Computed values

Formula & Symmetry & Method & Remark & ΔH$_{mix}$ relative to SnP (R3m) and SiP (R3m) [meV per atom] \\
\hline
Sn$_{5}$SiP$_{6}$ & Cm & GGA-PBEsol & doubtful: it includes the strain energy of another functional's geometry & 17.70 \\